C₂H₁₂Tl₂N₂ (#14) | MVS | hole effective mass (harmonic mean over directions) 1.863 m0